DFT results

At the r²SCAN+rVV10 level, a free-standing (110) film of 8 cation layers cut from tetragonal (P42/nmc) HfO2 (indexed on a 3.6 × 3.6 × 5.2 Å cell, in-plane lattice relaxed, with areas as cut, bare) (remark: not checked against measurements) shows an average bond length d_avg of surface O coordinated to 2 metal atoms of 2.02 Å, a mean Bader charge of 2-coordinate oxygen at the surface of -1.26 e, an average bond length d_avg of surface O coordinated to 3 metal atoms of 2.10 Å, a mean Bader charge of 3-coordinate oxygen at the surface of -1.32 e, an average bond length d_avg of surface O coordinated to 4 metal atoms of 2.23 Å and a mean Bader charge of 4-coordinate oxygen at the surface of -1.33 e.
At the r²SCAN+rVV10 level, a freestanding (101)-oriented rutile GeO2 (P42/mnm) film 6 cation layers thick (2×1 cell, with 1 H2O taken up on each face per 46 Å² cell) (remark: not checked against measurements) shows an average bond length d_avg of surface O coordinated to 2 metal atoms of 1.81 Å, a mean Bader charge of 2-coordinate oxygen at the surface of -1.23 e, an average bond length d_avg of surface O coordinated to 3 metal atoms of 1.95 Å, a mean Bader charge of 3-coordinate oxygen at the surface of -1.26 e, a mean metal–ligand bond length of surface OH species attached to 1 metal centre of 1.77 Å and a mean QTAIM charge of surface OH with 1 nearest-neighbour cation of -0.59 e.
At the r²SCAN+rVV10 level, a Pca2_1 Hf0.5Zr0.5O2 (011) slab in vacuum (4 cation layers) (polar axis c, Hf and Zr in alternate planes, bare) (remark: not checked against measurements; it may have no barrier to the lower form; only metastable) shows a mean d(M–O_2c) at the P⁺ surface of 2.00 Å, a mean QTAIM charge of O with 2 nearest-neighbour cations at the polarisation's positive face of -1.26 e, a mean d(M–O_3c) at the P⁺ surface of 2.14 Å and a mean QTAIM charge of O with 3 nearest-neighbour cations at the polarisation's positive face of -1.33 e.
At the r²SCAN+rVV10 level, a vacuum-separated ZrO2 (001) slab containing 8 cation layers and constructed from the monoclinic structure (space group P21/c) (bare) (remark: not checked against measurements) shows an average bond length d_avg of surface O coordinated to 2 metal atoms of 2.04 Å, a mean Bader charge of 2-coordinate oxygen at the surface of -1.28 e, an average bond length d_avg of surface O coordinated to 3 metal atoms of 2.07 Å, a mean Bader charge of 3-coordinate oxygen at the surface of -1.29 e, an average bond length d_avg of surface O coordinated to 4 metal atoms of 2.26 Å and a mean Bader charge of 4-coordinate oxygen at the surface of -1.38 e.
At the r²SCAN+rVV10 level, a free-standing (10-10) film of 12 cation layers cut from α (corundum, R-3c) Al2O3 (indexed on a 4.8 × 4.8 × 13.0 Å cell, with 3 H2O taken up on each face per 62 Å² cell) (remark: not checked against measurements) shows an average bond length d_avg of surface O coordinated to 2 metal atoms of 1.74 Å, a mean Bader charge of 2-coordinate oxygen at the surface of -1.63 e, an average bond length d_avg of surface O coordinated to 3 metal atoms of 1.86 Å, a mean Bader charge of 3-coordinate oxygen at the surface of -1.64 e, a mean metal–ligand bond length of surface OH species attached to 1 metal centre of 1.83 Å and a mean QTAIM charge of surface OH with 1 nearest-neighbour cation of -0.79 e.
At the r²SCAN+rVV10 level, a freestanding (110)-oriented rutile TiO2 (P42/mnm) film 4 cation layers thick (in-plane lattice relaxed, with areas as cut, bare) (remark: not checked against measurements) shows an average bond length d_avg of surface O coordinated to 2 metal atoms of 1.81 Å, a mean Bader charge of 2-coordinate oxygen at the surface of -1.03 e, an average bond length d_avg of surface O coordinated to 3 metal atoms of 1.96 Å and a mean Bader charge of 3-coordinate oxygen at the surface of -1.20 e.
According to r²SCAN+rVV10, an unsupported (001) thin film of β-phase (C2/m) Ga2O3 with a thickness of 5 cation layers (indexed on a 12.2 × 3.0 × 5.8 Å cell, bare) (remark: not checked against measurements) has a mean d(M–O_2c) on the lower-E_vac face of 1.79 Å, a mean Bader charge on O atoms coordinated by 2 cations on the lower-vacuum-level face of -1.24 e, a mean d(M–O_3c) on the lower-E_vac face of 1.88 Å and a mean Bader charge on O atoms coordinated by 3 cations on the lower-vacuum-level face of -1.29 e.